Simulation summary

Task: estimate the rev-vdW-DF2 result for the reaction C6H6* → CHCHCHCHCHCH* on Mo(110) (remark: not checked against measurements).
Answer: reaction energy (each species adsorbed separately) -0.18 eV

Task: estimate the r2SCAN+rVV10//rev-vdW-DF2 result for the reaction Ru(EtCp)(dmpd)* → Ru(EtCp)* + dmpd* on Ru(10-15) (dmpd: 2,4-dimethylpentadienyl) (remark: this method puts whole depositions too far uphill).
Answer: reaction energy (each species adsorbed separately) -2.72 eV

Q: What does r2SCAN+rVV10//rev-vdW-DF2 give for the reaction Al(Me-amd)I* → AlI* + Me-amd* on Al-terminated θ-CuAl2(001) (Me-amd: N,N'-dimethylacetamidinate) (remark: this method puts whole depositions too far uphill)?
A: The reaction energy (each species adsorbed separately) is 0.34 eV.

Q: What does rev-vdW-DF2//r2SCAN+rVV10 give for the reaction [C2H3O2]* + Mo(NMe2)4 → NMe2* + [C2H3O2]Mo(NMe2)3 (Mo(NMe2)4 = tetrakis(dimethylamido)molybdenum) at a full inhibitor layer of acetic acid (bound by AcOH + NH2* → C2H3O2* + NH3; 4.3 per nm²), less one molecule per cell, on amorphous Si3N4 with 4.3 NH2 and 4.3 NH per nm² (1.16 nm² cell) (remark: not checked against measurements; its edge-sharing tetrahedra may be unusually reactive; one patch of a glass that a learned potential made; the slab has a lower form)?
A: The reaction energy (from the separated reactants to the adsorbed products) is -1.10 eV and the reaction energy (from the separated reactants to the separated products) is -0.41 eV.

Q: What does optB88-vdW//rev-vdW-DF2 give for the dissociation of adsorbed CCHCHCCHC to adsorbed CHCCHCHC and C on the Rh(111) surface with atomic oxygen preadsorbed at a coverage of 6.0 nm⁻² (cell cross-section 1.01 nm^2) (remark: not checked against measurements)?
A: The reaction energy (each species adsorbed separately) is 0.47 eV.

Task: estimate the ωB97M-V//r2SCAN+rVV10 result for the reaction O-[C3H9Si]* + RuCpEt(CO)2 → O-Ru(C5H5)(CO)2* + [C3H9Si]Et (RuCpEt(CO)2 = dicarbonyl(cyclopentadienyl)(ethyl)ruthenium) at a full inhibitor layer of (dimethylamino)trimethylsilane (bound by SiMe3(NMe2) + H* → SiC3H9* + C2H7N; 0.7 per nm²) on methylated amorphous SiO2 (a model of SiOCH), with 2.8 Si-CH3 and 1.4 OH per nm² (1.45 nm² cell) (remark: not checked against measurements; a spectator ligand has slipped on or left its metal; one patch of a glass that a learned potential made; the slab may have a lower form).
Answer: reaction energy (from the separated reactants to the adsorbed products) 1.97 eV and reaction energy (from the separated reactants to the separated products) 2.79 eV

Task: estimate the optB88-vdW//rev-vdW-DF2 result for CH3CHCH2* dissociation to CH3CHCH* + H* on the Al3Sc(111) surface exposing both Al and Sc (remark: not checked against measurements).
Answer: reaction energy (each species adsorbed separately) 0.05 eV

Q: What does r2SCAN+rVV10//rev-vdW-DF2 give for the reaction Ir(cod)(Cp)* + H* → Ir(cod)* + CpH* on Ir(111) (cod: 1,5-cyclooctadiene) (remark: this method puts whole depositions too far uphill)?
A: The reaction energy (each species adsorbed separately) is -2.71 eV.

Task: estimate the r2SCAN+rVV10//rev-vdW-DF2 result for the reaction AlH(EtCp)* → AlH* + (EtCp)* on Al/Ir-terminated IrAl(110) (remark: this method puts whole depositions too far uphill).
Answer: reaction energy (each species adsorbed separately) 0.18 eV

Q: What does ωB97M-V//r2SCAN+rVV10 give for the reaction [C4H12NSi]* + Ru(tmm)(CO)3 → [C4H12NSi]Ru(tmm)(CO)2* + CO (Ru(tmm)(CO)3 = tricarbonyl(trimethylenemethane)ruthenium) at a full inhibitor layer of bis(dimethylamino)dimethylsilane (bound by SiMe2(NMe2)2 + H* → SiC4H12N* + C2H7N; 1.7 per nm²) on a-HfO2 with an OH site density of 6.7 sites/nm² (simulation cell cross-section 1.19 nm²) (remark: not checked against measurements; one patch of a glass that a learned potential made)?
A: The reaction energy (from the separated reactants to the adsorbed products) is 0.71 eV and the reaction energy (from the separated reactants to the separated products) is 0.72 eV.

Q: What does optB88-vdW//rev-vdW-DF2 give for CH2CHCHC* dissociation to CHCHCHC* + H* on the TiN(100) surface exposing both N and Ti (remark: not checked against measurements)?
A: The reaction energy (each species adsorbed separately) is 0.91 eV.

Q: What does rev-vdW-DF2//r2SCAN+rVV10 give for the etch step SF4(g) → F (on 1 Ti) + SF3 (on 1 O and 1 Ti) (SF4 breaking its S-F bond) on SrTiO3(001) (tetragonal phase, TiO2 termination, no adsorbates) (1.21 nm^2 surface supercell) (remark: not checked against measurements)?
A: The reaction energy (from the separated reactants to the product) is -1.71 eV.

Q: What does rev-vdW-DF2 give for the reaction RuI* → Ru* + I* on Ru/Si-terminated CsCl-type RuSi(110) (remark: this method puts whole depositions too far uphill)?
A: The reaction energy (each species adsorbed separately) is 0.35 eV.

Task: estimate the r2SCAN+rVV10//rev-vdW-DF2 result for the reaction SiCl* + H* → HCl* + Si* on Si-terminated C49-TiSi2(021) (axes a < c < b) (remark: not checked against measurements).
Answer: reaction energy (each species adsorbed separately) 1.65 eV

Q: What does ωB97M-V//r2SCAN+rVV10 give for the etch step (*Si)GeH2Cl → *SiCl + GeH2(g) (GeH2 leaving) on Si(111) with one H on each top Si atom (1.15 nm^2 surface supercell) (remark: r2SCAN+rVV10 missed its lab check on desorption)?
A: The reaction energy (to the separated products) is 1.76 eV.

Task: estimate the rev-vdW-DF2 on r2SCAN+rVV10 geometries result for the reaction Si-O + H2 → Si-H + H-O of one molecule with one Si-O bond in Si22C22O33H66 model of organosilicate glass (SiCOH) with a methyl-to-silicon ratio of 1 (search over bonds of this kind, lowest result) (remark: the same calculation in r2SCAN+rVV10 missed its lab check on reaction energies; the glass is a bond-switching model).
Answer: reaction energy (from the free gas and the empty glass, negative if favourable) 0.71 eV

Q: What does optB88-vdW//rev-vdW-DF2 give for (CH3)2NNH2* dissociation into N(CH3)2* and NH2* on W(110) (remark: not checked against measurements)?
A: The reaction energy (each species adsorbed separately) is -2.40 eV.

Q: What does optB88-vdW//rev-vdW-DF2 give for the reaction AlCl3* → AlCl2* + Cl* on Al/Co-terminated CoAl(110) (remark: this method puts whole depositions too far uphill)?
A: The reaction energy (each species adsorbed separately) is -0.30 eV.

Q: What does HSE06-D3(BJ)//r2SCAN+rVV10 give for the reaction O-H* + MoCl5 → O-MoCl4* + HCl at a full inhibitor layer of butylphosphonic acid (bound by BuPO3H2 + OH* → PC4H10O3* + H2O; 4.5 per nm²), less one molecule per cell, on m-ZrO2(-111) hydroxylated with 4.5 bridging OH nm⁻² (simulation cell cross-section 1.33 nm²) (remark: not checked against measurements; a surface atom is drawn up, over an unknown barrier; other bonds change too; the reference layer relaxed to a lower form; the separated products may be too high)?
A: The reaction energy (from the separated reactants to the separated products) is -1.44 eV.

Q: What does RPBE//rev-vdW-DF2 give for cleavage of fluorine from surface-bound SiHF2, with SiHF and F both staying adsorbed, on NbSi2(10-12) terminated by silicon (remark: not checked against measurements; the surface itself rearranges)?
A: The reaction energy (each species adsorbed separately) is 0.04 eV.

Task: estimate the optB88-vdW//rev-vdW-DF2 result for the reaction Mo((CH3)3CNH2)N* → MoN* + (CH3)3CNH2* on Mo/N-terminated β-Mo2N(001) (remark: this method puts whole depositions too far uphill).
Answer: reaction energy (each species adsorbed separately) 0.24 eV

Task: estimate the RPBE//rev-vdW-DF2 result for the reaction Al(CH3CH(CH3)O)(N(CH3)2)* → Al(N(CH3)2)* + CH3CH(CH3)O* on Al-terminated Al3Ti(110) (remark: this method puts whole depositions too far uphill).
Answer: reaction energy (each species adsorbed separately) 0.67 eV

Q: What does rev-vdW-DF2 give for splitting of Rh(PF3)2* into Rh(PF3)* + PF3* on the mixed aluminum/rhodium-terminated RhAl(110) surface (remark: this method puts whole depositions too far uphill)?
A: The reaction energy (each species adsorbed separately) is 0.05 eV.

Q: What does optB88-vdW//rev-vdW-DF2 give for the reaction CH2NH* → CH2* + NH* on Mo/Si-terminated tetragonal MoSi2(110) (remark: not checked against measurements)?
A: The reaction energy (each species adsorbed separately) is -0.57 eV.